Simulation summary

crystal  symmetry  system  functional  remark  result
orthorhombic cesium lead tribromide  Pnma  free holes  r²SCAN + SOC  -  Seebeck coefficient at 600 K (doping 1e+18 per cm³) 742 μV/K; Seebeck coefficient at 600 K (doping 1e+19 per cm³) 544 μV/K; Seebeck coefficient at 600 K (doping 1e+20 per cm³) 347 μV/K; Seebeck coefficient at 600 K (doping 1e+21 per cm³) 155 μV/K
La2SnS5  Pbam  free holes  HSE06 + SOC  -  Seebeck coefficient at 600 K (doping 1e+18 per cm³) 574 μV/K; Seebeck coefficient at 600 K (doping 1e+19 per cm³) 412 μV/K; Seebeck coefficient at 600 K (doping 1e+20 per cm³) 223 μV/K; Seebeck coefficient at 600 K (doping 1e+21 per cm³) 83 μV/K
ScNiP  Pnma  free holes  HSE06 + SOC  -  Seebeck coefficient at 600 K (doping 1e+18 per cm³) -16 μV/K; Seebeck coefficient at 600 K (doping 1e+19 per cm³) -8 μV/K; Seebeck coefficient at 600 K (doping 1e+20 per cm³) 52 μV/K; Seebeck coefficient at 600 K (doping 1e+21 per cm³) 34 μV/K
ZrSnO4  Cmmm  electrons  r²SCAN + SOC  -  Seebeck coefficient at 600 K (doping 1e+18 per cm³) -470 μV/K; Seebeck coefficient at 600 K (doping 1e+19 per cm³) -275 μV/K; Seebeck coefficient at 600 K (doping 1e+20 per cm³) -109 μV/K
LuAlO3 (LuAP)  I4/mcm  conduction electrons  HSE06 + SOC  -  Seebeck coefficient at 600 K (doping 1e+18 per cm³) -538 μV/K; Seebeck coefficient at 600 K (doping 1e+19 per cm³) -341 μV/K; Seebeck coefficient at 600 K (doping 1e+20 per cm³) -157 μV/K; Seebeck coefficient at 600 K (doping 1e+21 per cm³) -42 μV/K
Ba2CdB6O12  R-3  free holes  r²SCAN + SOC  -  Seebeck coefficient at 600 K (doping 1e+18 per cm³) 783 μV/K; Seebeck coefficient at 600 K (doping 1e+19 per cm³) 585 μV/K; Seebeck coefficient at 600 K (doping 1e+20 per cm³) 386 μV/K; Seebeck coefficient at 600 K (doping 1e+21 per cm³) 186 μV/K
AgSc(SO4)2  C2/m  free holes  r²SCAN + SOC  The holes are so heavy that they may hop rather than move in bands, which the calculation assumes  Seebeck coefficient at 600 K (doping 1e+18 per cm³) 787 μV/K; Seebeck coefficient at 600 K (doping 1e+19 per cm³) 588 μV/K; Seebeck coefficient at 600 K (doping 1e+20 per cm³) 389 μV/K; Seebeck coefficient at 600 K (doping 1e+21 per cm³) 186 μV/K
CsSmS2  R-3m  conduction electrons  r²SCAN + SOC  -  Seebeck coefficient at 600 K (doping 1e+18 per cm³) -609 μV/K; Seebeck coefficient at 600 K (doping 1e+19 per cm³) -411 μV/K; Seebeck coefficient at 600 K (doping 1e+20 per cm³) -220 μV/K; Seebeck coefficient at 600 K (doping 1e+21 per cm³) -73 μV/K